WMo$_2$Si$_6$ (tungsten molybdenum silicide) (C222, orthorhombic), under uniaxial strain of +2% in the [100] direction by r²SCAN (remark: without LO-TO splitting) → highest-frequency Γ mode without LO–TO splitting 425 cm^-1